First-principles data

At the PBEsol+D3 level, rhombohedral ZnK2Rb2P2 in R-3m shows a formation energy per atom of -0.4 eV/atom. At the DFT-LDA level, cubic AlIr2Sc in Fm-3m (constrained to the ScIr2Cd lattice) shows an electronic density of states near the Fermi level (within about 0.2 eV) of 0.098 states/eV per atom, a G_VRH of 84.28 GPa, an E_VRH of 211.6 GPa, an elastic stiffness constant C11 of 246.5 GPa, an elastic stiffness constant C12 of 92.86 GPa and an elastic stiffness constant C44 of 89.63 GPa.